Computed values

crystal, system, functional, remark, result
AlH(CH3)2 adsorbed on Al-terminated Al3Ti(110) precovered with 3.6 CH3CH(CH3)O per nm², 1.4 nm² cell, RPBE//rev-vdW-DF2, "the same calculation in rev-vdW-DF2 missed its lab check on clean surfaces; the layer rearranges into a higher form than its reference, and a lower one may exist; an adsorbed state may be short-lived", chemisorption or physisorption energy (negative if bound) 0.35 eV
Si₄₀O₇₀ model of amorphous SiOₓ with x = 1.75, one N2 molecule, r2SCAN on r2SCAN+rVV10 geometries, not checked against measurements; the glass is a bond-switching model, "activation energy for permeation, from the gas phase to the top of the easiest path through the glass (median of 5 cells) 1.26 eV; median percolation barrier for diffusion through 5 glass cells, each measured from its deepest site 1.36 eV"
MeOH adsorbed on bare GaSb(110), "coverage 0.63 per nm², intact", rev-vdW-DF2//r2SCAN+rVV10, the same calculation in r2SCAN+rVV10 missed its lab check, "E_slab+ads − E_slab − E_ads,free -0.74 eV"
"ZrO₂(1̄11) (monoclinic, clean surface)", "surface Zr atom (bonded to 6 O, and to C of the adsorbate; 0.8 Å below the adsorbate-free surface's top heavy atom) beside intact adsorbed InMe3, coverage 0.75 per nm²", r2SCAN on r2SCAN+rVV10 geometries, -, Bader effective charge of zirconium in the ground state 2.64 e; Bader charge of Zr with the core hole (hole charge included) 2.65 e
amorphous InGaZnO₄ surface model (OH coverage = 6.9 nm⁻²), "band of the O-H stretch of hydrogen-bonded OH bonded to two Zn (one mode per cell) at the reacting site after the step O-SiH3* + H2O → O-SiH2(OH)* + H2 (earlier: SiH3(NiPr2) binds at O-H and loses NiPr2 as HNiPr2), 1.2 nm² cell", rev-vdW-DF2, "such values missed their lab check in r2SCAN+rVV10; one small patch, and a learned potential made the glass; the product may have lower forms", harmonic frequency ω 3495 cm-1
single Au adatom on the V(110) surface, -, DFT (PBEsol), the same calculation in r2SCAN+rVV10 missed its lab check on metal adatoms, Eb of the adatom relative to the free atom (negative = bound) -4.476 eV
2H-WS₂ (P63/mmc) with a substitutional Te_S density of 7.7×10²⁰ cm⁻³ (2.08% of the S sublattice), "bulk layered crystal, periodic array of neutral dopants, at the undoped r2SCAN+rVV10 lattice, no spin-orbit coupling", HSE06 on r2SCAN+rVV10 geometries, this method missed its lab check, computed ΔEg on doping (host-like band edges) -0.042 eV
"silicon (110), monolayer hydrogen-terminated (one H per top Si atom), after 7.2 H per nm² are replaced by iodine", "reaction H(surface) + HI(g) → I(surface) + H2(g), 1.25 nm² cell", r2SCAN+rVV10, "this method missed its lab check on metals; a rebuilt layer, which a real surface needn't reach", "cumulative average reaction energy up to this coverage, starting from zero -0.65 eV; mean reaction energy between 4.8 nm⁻² and this coverage -0.41 eV"